According to PBEsol+DMFT, the (100) surface plane of CoFe8 [No. 139] (8.4 Å slab) has a highest long-lived on-site d-electron moment in the paramagnetic (PM) phase of 2.735 Bohr magnetons and a max. d-shell μ_inst of 2.890 Bohr magnetons.